Simulation summary

| formula | space group | system | theory | energy relative to the unstrained cell [meV/atom] | mean in-plane stress, positive in tension [GPa] |
|---|---|---|---|---|---|
| AgCu11Al4 | P-4m2 | +1% biaxial strain in the (001) plane | PET-OMAD-S (machine-learned potential) | 0.723 | 0.890 |